Within r2SCAN meta-GGA, In at the (11-22)[1-100] symmetric tilt grain boundary of hcp Ru (areal solute density 1/0.95 nm⁻²) (remark: not checked against measurements; the host has moments that may be an artifact) is found to have an energy change on moving the solute from a substitutional site in bulk Ru to its most stable site on either fracture surface of -2.73 eV.
Ag at the coincidence-site-lattice interface Ru(0001)/bcc Ta(110) (solute coverage 1 atom per 0.76 nm², 6:5 coincidence cell, 19.5° rotation, Ta strained 0.2% and -1.8%) was studied in r2SCAN meta-GGA (remark: not checked against measurements; an idealized interface, with no sites tried inside the Ta; the conductor would break within itself first), where its surface segregation energy E_seg^surf relative to substitution in bulk Ru, solute on the Ru fracture surface (negative if bound) equals -1.89 eV.
Zn at the Ru(0001)/Ta-terminated WC-type TaN(0001) coincidence interface (one impurity atom per 1.01 nm², near-coincidence match of 16:13 surface cells, in-plane rotation 13.9°, misfit accommodated by straining TaN 2.2% and 2.2%) was studied in r2SCAN meta-GGA (remark: not checked against measurements; an idealized interface, with no sites tried inside the TaN; the host has moments that may be an artifact; the conductor would break within itself first), where its surface segregation energy E_seg^surf relative to substitution in bulk Ru, solute on the Ru fracture surface (negative if bound) equals -1.27 eV.
Pd at the coincidence interface of Ru(0001) with β-Si3N4(0001) (one solute atom per 1.58 nm², matched at 25:3 surface cells, rotated by 30°, Si3N4 strained by 2.6% and 2.6%) was studied in r2SCAN meta-GGA (remark: not checked against measurements; an idealized interface, with no sites tried inside the Si3N4; the fracture surfaces are metastable), where its surface segregation energy E_seg^surf relative to substitution in bulk Ru, solute on the Ru fracture surface (negative if bound) equals -0.90 eV.